According to r2SCAN meta-GGA, neutral antisite gallium on the indium sublattice (6-fold site) in indium gallium oxide InGaO₃ [Cm] (30-site supercell, all Δμ = 0 relative to the elemental phases) has a ΔE_f of -0.62 eV.
According to DFT (PBEsol), neutral antisite phosphorus on the nitrogen sublattice (next to 1 Al) in InAl₂N₂P [P3m1] (24-site supercell, all Δμ = 0 relative to the elemental phases) has a ΔE_f of 1.79 eV.
At the r2SCAN meta-GGA level, a neutral tellurium-site vacancy in zinc telluride ZnTe [F4̄3m] (32-atom cell, Te-rich growth conditions) (remark: doubtful: it includes the strain energy of another functional's geometry) shows a ΔE_f of 3.37 eV.
According to DFT-LDA, a neutral fluorine interstitial in ordered Ge₀.₈₇₅Si₀.₁₂₅ [P3m1] (32-atom cell, Si-rich growth conditions) (remark: doubtful: it includes the strain energy of another functional's geometry) has a ΔE_f of -2.71 eV.
At the DFT (PBE) level, a neutral silicon-site vacancy (site 3 of 3) in ordered Ge₀.₇Si₀.₃ [Cm] (30-atom cell, Ge-rich growth conditions) (remark: doubtful: it includes the strain energy of another functional's geometry) shows a ΔE_f of 2.30 eV.
According to r2SCAN meta-GGA, a neutral selenium-site vacancy (next to 3 W) in niobium tungsten selenide NbWSe₄ [P6̄m2] (24-site supercell, all Δμ = 0 relative to the elemental phases) (remark: doubtful: it includes the strain energy of another functional's geometry) has a ΔE_f of 3.72 eV.
At the DFT (PBEsol) level, a neutral oxygen-site vacancy in Sc₂O₂S [P6₃/mmc] (30-site supercell, all Δμ = 0 relative to the elemental phases) shows a ΔE_f of 5.90 eV.
At the PET-OMAD-S (machine-learned potential) level, a neutral palladium-site vacancy (site 2 of 2) in Pd₃Cu intermetallic [I4/mmm] (32-atom cell, Cu-rich growth conditions) shows a ΔE_f of 1.30 eV.